Calculated properties

According to r2SCAN+rVV10 with HSE06 band edges, SiO2 (100) (P41212) on MgWO4 (010) has a valence band lineup (SiO2 measured from MgWO4) of 0.26 eV and a conduction band lineup (SiO2 measured from MgWO4) of 3.00 eV.
According to r2SCAN, the W5Si3/GaAs (110) interface has an interfacial energy σ of 1.65 J m⁻².
According to r2SCAN+rVV10, Pnnm PtGe2(010) on R-3m CuCrO2(1-102) (remark: this method failed a lab check: work of separation) has a work of separation W_sep of 1.44 J m⁻².
According to r2SCAN+rVV10 with HSE06 band edges, Te (10-10) on BaGeF6 (01-12) has a valence band lineup (Te measured from BaGeF6) of 5.68 eV and a conduction band lineup (Te measured from BaGeF6) of -2.47 eV.
According to r2SCAN+rVV10, Im-3m Fe(100) on Pa-3 PdAs2(100) has a work of separation W_sep of 2.61 J m⁻², a d_min (film–substrate) of 2.37 Å and a contact potential V_c of -1.25 eV.
According to r2SCAN+rVV10, the Ni3Ge (100)/GaP (100) interface has a d_min (film–substrate) of 2.14 Å and a dipole-induced potential shift at the interface of -0.97 eV.
At the a dielectric-dependent hybrid with spin–orbit coupling level, the interface of KNbO3 with BiGaO3 on a (001) PbTiO3 substrate (remark: this method failed a lab check: barrier for electrons) shows a conduction band lineup (BiGaO3 measured from KNbO3) of 0.850 eV.
At the r2SCAN+rVV10 level, the Nb2C (100)/NbP (101) interface shows a work of separation W_sep of 3.59 J m⁻², a d_min (film–substrate) of 2.33 Å and a contact potential V_c of -1.95 eV.
According to r2SCAN+rVV10 with HSE06 band edges, MoSSe on HfSSe (remark: this method failed a lab check: barrier for holes) has a valence band lineup (HfSSe measured from MoSSe) of -0.585 eV.
At the r2SCAN+rVV10 level, the Nb2Se3 (10-1)/Gd3Ga5O12 (110) interface shows a d_min (film–substrate) of 1.84 Å and a dipole-induced potential shift at the interface of 1.35 eV.
According to r2SCAN+rVV10 with HSE06 band edges, Pd (001)/orthorhombic perovskite-structured YAlO3 (001) has a barrier height Φ_Bn of 4.15 eV.
According to r2SCAN+rVV10, Pca21 ZrO2(100) on I4/mmm Rb2CaH4(001) has a work of separation W_sep of 0.53 J m⁻², a d_min (film–substrate) of 1.97 Å and a dipole-induced potential shift at the interface of 2.55 eV.
According to r2SCAN+rVV10 with HSE06 band edges, 1L-GaTe/1L-HgI2 (remark: this method failed a lab check: barrier for holes) has a valence band lineup (HgI2 measured from GaTe) of -0.768 eV.
At the r2SCAN level, the amorphous ZrO2–largely disordered Zr3Ca interface (remark: a learned potential made the glass) shows a vacuum work function of the electrode cleaved from the insulator of 3.234 eV and an unrelaxed work of separation of 4.410 J m⁻².
According to r2SCAN+rVV10, the CaF2 (110)/bcc W (110) interface (remark: an idealized interface; this method failed its lab check) has a frozen-ion inverse interfacial capacitance of 0.8 m²/F and an interface contribution to EOT (frozen ions) of 0.3 Å.
At the r2SCAN+rVV10 level, the W2C (111)/TiRu (100) interface shows a work of separation W_sep of 5.03 J m⁻², a d_min (film–substrate) of 2.22 Å and a contact potential V_c of 0.57 eV.
At the r2SCAN with HSE06 band edges level, the TiFe2/Ge (001) interface (remark: this method failed its lab check) shows a barrier height Φ_Bn of 0.42 eV and a barrier height Φ_Bp of 0.23 eV.
According to r2SCAN+rVV10 with HSE06 band edges, SiSe2 (010) on RbSmO2 (0001) (remark: 4f levels left out) has a valence band lineup (SiSe2 measured from RbSmO2) of -1.87 eV and a conduction band lineup (SiSe2 measured from RbSmO2) of -4.09 eV.
According to r2SCAN with HSE06 band edges, the LaSi/Si (001) interface, with segregated Ba (remark: this method failed its lab check) has a barrier height Φ_Bn of 0.25 eV and a barrier height Φ_Bp of 0.86 eV.
According to r2SCAN, the amorphous ZrO2–W3Cd interface (remark: a learned potential made the glass; this method failed a lab check: effective work function on HfO₂) has an effective gate work function φ_m,eff of 3.938 eV.
According to r2SCAN+rVV10, Cmcm SrSn(111) on C2/c SrAl4O7(110) (remark: this method failed a lab check: work of separation) has a work of separation W_sep of 1.46 J m⁻².
At the r2SCAN+rVV10 level, ML GaTe in contact with V (110) shows an unrelaxed work of separation W_sep of 1.389 J m⁻², an interfacial spacing of 2.458 Å, a contact work function of 5.059 eV and a change in vacuum level upon adsorption of the 2D material of -0.898 eV.
According to r2SCAN with HSE06 band edges, the ZrNi2Si2/O-terminated diamond (001) interface (remark: this method failed its lab check) has a barrier height Φ_Bn of 3.59 eV and a barrier height Φ_Bp of 1.70 eV.
At the r2SCAN+rVV10 level, the Ni (111)/cubic GeTe (111) interface (remark: this method failed a lab check: work of separation) shows a work of separation W_sep of 1.69 J m⁻².
At the r2SCAN with HSE06 band edges level, the V3Ir/ZnO (000-1) interface (remark: this method failed its lab check) shows a barrier height Φ_Bn of -0.19 eV and a barrier height Φ_Bp of 2.69 eV.
At the r2SCAN+rVV10 with HSE06 band edges level, ZnSe (111)A on InSe (0001) (P-6m2) shows a valence band lineup (ZnSe measured from InSe) of 0.63 eV and a conduction band lineup (ZnSe measured from InSe) of 1.87 eV.
According to r2SCAN+rVV10, the AuSn (10-10)/SrIn2P2 (0001) interface has a d_min (film–substrate) of 2.75 Å and a dipole-induced potential shift at the interface of -0.21 eV.
At the r2SCAN+rVV10 with HSE06 band edges level, TeO2 (100) on La2SiO5 (10-1) shows a valence band lineup (TeO2 measured from La2SiO5) of 0.22 eV and a conduction band lineup (TeO2 measured from La2SiO5) of -1.90 eV.
According to r2SCAN+rVV10, Ir (001)/monoclinic tungsten trioxide-structured WO3 (010) (remark: this method failed a lab check: a work of adhesion's change between two substrates) has a work of separation W_sep of 0.83 J m⁻², a metal–substrate work of adhesion W_a (not exceeding 2σ_metal) of 0.83 J m⁻² and an angle of contact of 140 °.
According to r2SCAN with HSE06 band edges, VPt on H-terminated diamond(001) (remark: this method failed its lab check) has a barrier height Φ_Bn of 4.90 eV and a barrier height Φ_Bp of 0.40 eV.
According to r2SCAN+rVV10, Au (001)/rock salt-structured NaF (001) has an interfacial separation of 2.99 Å.
According to r2SCAN, the amorphous HfSiO4–crystalline Pt3Ni interface (remark: a learned potential made the glass; this method failed its lab check) has an effective gate work function φ_m,eff of 5.515 eV.